* zinc-blende GaAs (space group F-43m, #216), defect pair of Ga-site B and an As monovacancy, net magnetization 1 μB (q = 0), 0 μB (q = -1), metastable geometry for q = 0: r²SCAN (remark: the same atoms are lower as another defect; a lower electronic state was found; the pair isn't bound at some charges; one vibration describes it poorly; such barriers missed their lab check, and real ones can be far lower) classical barrier to electron trapping by the defect in charge state 0, from configuration-coordinate curves 0.04 eV, activation barrier for capture of an electron at charge 0, Marcus model 0.01 eV, Marcus hole-capture barrier, q = -1 0.06 eV
* TiCl4 adsorbed on Si-terminated C54-TiSi2(111) precovered with 8.8 CH3 per nm², 1.36 nm² cell: r2SCAN+rVV10//rev-vdW-DF2 (remark: may include a further rebuilding of the surface; a rough estimate, and no saddle; the path's top lies elsewhere) ΔE_pen of the molecule through the layer, relative to the free gas-phase molecule 0.49 eV